Computed values

When orthorhombic CsO (Immm) is calculated with PET-MAD-S 1.6 (machine-learned potential), the lowest zone-center optical phonon frequency (negative if imaginary) is 70.36 1/cm.